Formula  Space group  System  Functional  Result
cubic MgNi$_{7}$  Fm$\bar{3}$m, #225  +0.5% equibiaxial strain in (001)  EAM (force field)  energy relative to the unstrained cell 0.196 meV/atom; mean in-plane stress, positive in tension 0.484 GPa
monoclinic C$_{12}$H$_{14}$N$_{4}$O$_{2}$  P2$_{1}$/c, #14  pressurized to 3 GPa  HSE06+D3  longest distance from C to its first shell of neighbours 1.444 Å; change in volume -12.74 %
tetragonal Al$_{5}$Ti$_{4}$Ru  P4/mmm, #123  -  r2SCAN+SOC  density of states within about 0.2 eV of the Fermi level 0.758 states/eV per atom
tetragonal Au$_{2}$Cr  I4/mmm, #139  -  PBEsol  density of states within about 0.4 eV of the Fermi level 0.693 states/eV per atom; largest spin moment on one atom 3.423 μB